First-principles data

With PBEsol on HSE06 geometries, we obtain for a Zr–Zr defect pair (Zr_{Hf}–Zr_{Hf}) in orthorhombic HfO2 [Pca2_1] (charge -1, spin 1/2, about C1 symmetry, nucleus: Zr with 7 O at 2.08 to 2.27 Å, part of the defect and with the most spin) (remark: the electron may be partly the host's own) a site spin magnetisation (Voronoi-cell integration) of 0.272 electrons.